DFT results

otherwise H-terminated Si(110), reaction SiCl4(g) → SiCl3* + Cl* (dissociative adsorption) at two bonded surface atoms (bare Si and bare Si), cell cross-section 1.25 nm² parallel to the surface by r2SCAN+rVV10 → length of the new Si-Si bond in the product 2.40 Å, length of the new Cl-Si bond in the product 2.09 Å